Computed values

Q: What does r²SCAN give for Pd2Au3In (Fddd)?
A: The electrons per atom (filled shells, Pd 4d) is 9.4, the band centre from the Fermi level (filled shells, Pd 4d) is -2.51 eV, the electrons per atom (filled shells, Au 5d) is 9.7, the band centre from the Fermi level (filled shells, Au 5d) is -4.54 eV, the electrons per atom (filled shells, In 5s) is 1.2 and the band centre from the Fermi level (filled shells, In 5s) is -6.47 eV.

Task: estimate the r2SCAN+U result for LiCo2O4 (P2/m).
Answer: electrons per atom (filled shells, Co 3d) 7.0, band centre from the valence band top (filled shells, Co 3d) -2.91 eV, electrons per atom (filled shells, O 2p) 4.9 and band centre from the valence band top (filled shells, O 2p) -3.28 eV

Q: What does r²SCAN give for CaSc₂Cu₉ (R3̄m)?
A: The electrons per atom (filled shells, Sc 3d) is 1.9, the band centre from the Fermi level (filled shells, Sc 3d) is -2.09 eV, the electrons per atom (filled shells, Cu 3d) is 9.8 and the band centre from the Fermi level (filled shells, Cu 3d) is -3.23 eV.

Q: What does r²SCAN give for CaAu₄Ga₂ (I4/mmm)?
A: The electrons per atom (filled shells, Au 5d) is 9.7, the band centre from the Fermi level (filled shells, Au 5d) is -4.97 eV, the electrons per atom (filled shells, Ga 4s) is 1.3, the band centre from the Fermi level (filled shells, Ga 4s) is -6.92 eV, the electrons per atom (filled shells, Ga 4p) is 2.5 and the band centre from the Fermi level (filled shells, Ga 4p) is -4.30 eV.

Task: estimate the r²SCAN result for K2NbOF5 (I4).
Answer: electrons per atom (filled shells, F 2p) 5.6 and band centre from the valence band top (filled shells, F 2p) -2.08 eV

Q: What does r²SCAN give for LaSc2Cu2Ga2 (R-3m)?
A: The electrons per atom (filled shells, Cu 3d) is 9.7, the band centre from the Fermi level (filled shells, Cu 3d) is -3.24 eV, the electrons per atom (filled shells, Ga 4s) is 1.2, the band centre from the Fermi level (filled shells, Ga 4s) is -6.58 eV, the electrons per atom (filled shells, Ga 4p) is 2.9 and the band centre from the Fermi level (filled shells, Ga 4p) is -1.96 eV.

Task: estimate the r2SCAN+rVV10 result for SrCeP₂ (R3̄m).
Answer: electrons per atom (filled shells, Ce 5d) 2.3, electrons per atom (filled shells, Ce 4f) 1.0, band centre from the valence band top (filled shells, Ce 4f) -0.46 eV, electrons per atom (filled shells, P 3p) 4.1 and band centre from the valence band top (filled shells, P 3p) -1.14 eV

Task: estimate the r²SCAN result for CuGaAl (P42/mmc).
Answer: electrons per atom (filled shells, Cu 3d) 9.7, band centre from the Fermi level (filled shells, Cu 3d) -4.21 eV, electrons per atom (filled shells, Ga 4s) 1.1, band centre from the Fermi level (filled shells, Ga 4s) -6.65 eV, electrons per atom (filled shells, Ga 4p) 2.3 and band centre from the Fermi level (filled shells, Ga 4p) -3.67 eV

Task: estimate the r²SCAN result for YAgOTe (P4/nmm).
Answer: electrons per atom (filled shells, Te 5s) 1.8, band centre from the valence band top (filled shells, Te 5s) -11.23 eV, electrons per atom (filled shells, Te 5p) 4.8 and band centre from the valence band top (filled shells, Te 5p) -2.55 eV

Task: estimate the r²SCAN result for HfPdAl₂ (Cmcm).
Answer: electrons per atom (filled shells, Hf 5d) 3.0, band centre from the Fermi level (filled shells, Hf 5d) -2.53 eV, electrons per atom (filled shells, Pd 4d) 9.2, band centre from the Fermi level (filled shells, Pd 4d) -4.60 eV, electrons per atom (filled shells, Al 3p) 2.3 and band centre from the Fermi level (filled shells, Al 3p) -3.62 eV

Q: What does r²SCAN give for TiV₃W₂ (P3̄m1)?
A: The electrons per atom (filled shells, Ti 3d) is 2.8, the band centre from the Fermi level (filled shells, Ti 3d) is -1.24 eV, the electrons per atom (filled shells, V 3d) is 4.0, the band centre from the Fermi level (filled shells, V 3d) is -1.72 eV, the electrons per atom (filled shells, W 5d) is 5.1 and the band centre from the Fermi level (filled shells, W 5d) is -2.37 eV.

Q: What does r²SCAN give for CaNi₃Ge₂ (P6₃/mmc)?
A: The electrons per atom (filled shells, Ni 3d) is 8.9, the band centre from the Fermi level (filled shells, Ni 3d) is -1.98 eV, the electrons per atom (filled shells, Ge 4s) is 1.6, the band centre from the Fermi level (filled shells, Ge 4s) is -9.17 eV, the electrons per atom (filled shells, Ge 4p) is 3.4 and the band centre from the Fermi level (filled shells, Ge 4p) is -3.45 eV.

Q: What does r²SCAN give for Sc2Cu2Sn (P4/mbm)?
A: The electrons per atom (filled shells, Sn 5p) is 3.3 and the band centre from the Fermi level (filled shells, Sn 5p) is -3.03 eV.

Q: What does r²SCAN give for CaMnAl₄ (Pmma)?
A: The electrons per atom (filled shells, Mn 3d) is 6.0, the band centre from the Fermi level (filled shells, Mn 3d) is -2.34 eV, the electrons per atom (filled shells, Al 3p) is 2.4 and the band centre from the Fermi level (filled shells, Al 3p) is -3.19 eV.

Q: What does r²SCAN give for Y₂PtSn₂ (C2/m)?
A: The electrons per atom (filled shells, Y 4d) is 2.1, the band centre from the Fermi level (filled shells, Y 4d) is -2.37 eV, the electrons per atom (filled shells, Pt 5d) is 9.0, the band centre from the Fermi level (filled shells, Pt 5d) is -3.78 eV, the electrons per atom (filled shells, Sn 5s) is 1.3 and the band centre from the Fermi level (filled shells, Sn 5s) is -8.00 eV.

Q: What does r2SCAN+rVV10 give for NaAgZrTe3 (P21/m)?
A: The electrons per atom (filled shells, Te 5p) is 4.6 and the band centre from the valence band top (filled shells, Te 5p) is -2.61 eV.